CoMoSeO6 in P21212 by r²SCAN+U+rVV10 => crystal density 4.99 g/cm3, signed distance to the hull of all other phases (positive above) 45 meV/atom
spinel CdFe2O4 in Fd-3m, (331) surface by r²SCAN+U => surface energy γ 1.35 J m-2
Sc3CO2 in Immm, No. 71 by RPBE (remark: −0.64 eV and −0.62 eV on other faces) => RPBE-calculated nitrogen adsorption energy ΔE_N* -0.42 eV
Ti4ZnN2(0001) slab in P63/mmc, No. 194 by r²SCAN => non-dissociative NH3 adsorption energy with the r2SCAN functional -0.88 eV